r2SCAN+rVV10 predicts that R-3m NaTmS2(10-11) on Pnma BaSi2O5(100), fit 2 has a work of separation of 0.544 J m-2, a shortest film–substrate distance of 2.36 Å and a dipole-induced potential shift at the interface of 1.19 eV.

r2SCAN+rVV10 predicts that In(101) on N-ended TaN(0001) (tungsten carbide structure) has a work of separation of 2.12 J m-2, an adhesion energy W_ad (capped at twice the metal's surface energy) of 1.03 J m-2, a Young contact angle θ_Y of 0 degrees and an interfacial spacing d of 1.66 Å.

r2SCAN+rVV10 gives a ZrMo2(111)/cubic ZrO2(111) stack (remark: this method failed a lab check: work of separation) a work of separation of 2.00 J m-2.

r2SCAN+rVV10 predicts that a TiAlN2(001) [rock salt (100)]/AlP(110) stack (remark: this method failed a lab check: work of separation) has a work of separation of 1.19 J m-2.

r2SCAN+rVV10 gives a NiGe(011)/Cu(110) stack, coincidence cell 3 a work of separation of 2.87 J m-2, a shortest film–substrate distance of 2.30 Å and a work function difference (NiGe minus Cu) of 0.253 eV.

r2SCAN+rVV10 gives R-3c Fe2O3(0001) on R-3m Bi2Te3(0001) a work of separation of 0.496 J m-2, a shortest film–substrate distance of 2.71 Å and a dipole-induced potential shift at the interface of 0.417 eV.

r2SCAN+rVV10 gives a Ga2AsP(112) [zincblende (110)]/Si(100) stack, coincidence cell 4 a work of separation of 1.39 J m-2, a shortest film–substrate distance of 2.32 Å and a dipole-induced potential shift at the interface of -0.0489 eV.

r2SCAN+rVV10 predicts that an Al(111)/ZnAs(001) stack (remark: this method failed a lab check: work of separation) has a work of separation of 1.02 J m-2.

r2SCAN+rVV10 gives P63/mmc Lu(0001) on C2/m Sc2Si2O7(110) (remark: this method failed a lab check: work of separation) a work of separation of 1.58 J m-2.

r2SCAN+rVV10 predicts that Fm-3m Ar(111) on Fm-3m PbSe(100) has a work of separation of 0.163 J m-2, a shortest film–substrate distance of 3.94 Å and a dipole-induced potential shift at the interface of -0.141 eV.

r2SCAN+rVV10 predicts that an Al(111)/Mo5Si3(101) stack, coincidence cell 3 has a work of separation of 3.31 J m-2, a shortest film–substrate distance of 2.54 Å and a work function difference (Al minus Mo5Si3) of -0.473 eV.

r2SCAN+rVV10 gives Fm-3m LiF(100) on P4mm BaTiO3(100) a work of separation of 1.38 J m-2, a shortest film–substrate distance of 2.09 Å and a dipole-induced potential shift at the interface of -0.726 eV.